{"formula": "threefold-coordinated Si atom with one dangling bond and three C neighbours, near the interface between SiO2 and the polar (0001) and (000-1) faces of 4H-SiC (model no. 3)", "case": "0.6 Å into the 4H-SiC from interface 1, the Si face, (0001), of 4H-SiC against SiO2, total charge +1, reaction: Si-H + H in a bond of the channel → bare Si + H2", "xc": "HSE06", "remark": "one path at one site in one model; this method missed its lab check", "energy of the initial state relative to the neutral dangling bond alone, H2 in the gas and a hole at the valence edge of 4H-SiC [eV]": -1.69, "energy of the transition state relative to the neutral dangling bond alone, H2 in the gas and a hole at the valence edge of 4H-SiC [eV]": -0.59, "energy of the final state relative to the neutral dangling bond alone, H2 in the gas and a hole at the valence edge of 4H-SiC [eV]": -1.65}